Formula, Symmetry, Theory, Remark, Mixing energy relative to Cs₂Na₂OAt₂ and Cs₂K₂OAt₂ in the I4/mmm structure [meV per atom]
NaKCs₂OAt₂, Immm, HSE12s+SOC, doubtful: the cell and its end members may not have kept one structure, -4.903